Simulation summary

| compound | system | functional | remark | E_t − E_v (-1/-3), In0.5Ga0.5As [eV] | E_t − E_v (-2/-3), In0.5Ga0.5As [eV] |
|---|---|---|---|---|---|
| As vacancy near the As-terminated In0.5Ga0.5As(001)/Al2O3 interface | 9.7 Å into the In0.5Ga0.5As from interface 1, the upper As-terminated (001) face of In0.5Ga0.5As against Al2O3, at a site bonded to 2 Ga + 2 In | r2SCAN meta-GGA | one site in one model; one charge is only metastable; the defect moves or rebonds away from this site; not converged with the cell's size; the same calculation in HSE06 missed its lab check | 0.73 | 0.62 |